Computed values

HSE06 on r²SCAN geometries predicts that an O atom (bonded to 2 Ga and 1 Zn; 3.84 Å from the defect) at an O vacancy holding one H (charge -1; as H on metal; the missing O was bonded to 2 Ga and 1 Zn; nearest metals Ga at 1.7 Å, Ga at 1.8 Å, Zn at 3.1 Å, Zn at 3.3 Å and In at 3.4 Å) in a-InGaZnO₄ at a low density of 5.24 g/cm³ (remark: such values missed their lab check; a learned potential made the glass; metals trap two of the electrons, and in HSE06 such forms are almost never as stable as charge +1) has a quadrupole coupling C_Q of ¹⁷O of 5.31 MHz.